ordered PdSi₀.₂₅Ge₀.₇₅ (space group Pm, #6) by GGA-PBEsol -> average Pd-site bond length (10 nearest neighbors) 2.707 angstrom
PdNi₃GeSi₃ (space group Pm, #6) by GGA-PBEsol -> average Pd-site bond length (10 nearest neighbors) 2.572 angstrom
IrPdNi₂Si₄ (space group Pm, #6) by GGA-PBEsol -> average Pd-site bond length (10 nearest neighbors) 2.594 angstrom
PdNiGeSi (space group Pm) by GGA-PBE -> average Pd-site bond length (10 nearest neighbors) 2.687 angstrom